Computed values

Q: What does r²SCAN give for Coᵢ⁰ in barium cobalt germanide (Ba₃Co₄Ge₄) [I-43m] (33-atom cell)?
A: The largest shift of a host atom is 0.593 Å.

Task: estimate the HSE06@PBE result for the (100) surface plane of ordered MgS₀.₅Se₀.₅ [Pmmn] (9.4 Å film).
Answer: electron affinity 3.47 eV

Q: What does r²SCAN give for the (010) surface plane of iron nickel boride (FeNiB₂) [P2₁/m] (4.5 Å film) (remark: doubtful: it includes the strain energy of another functional's geometry)?
A: The surface energy is 2.78 J/m2.

Q: What does vdW-DF-cx give for the (0001) surface plane of Sn₂Se₃ (tin sesquiselenide) [R-3c] (6.5 Å film) (remark: doubtful: it includes the strain energy of another functional's geometry)?
A: The surface energy is 0.25 J/m2.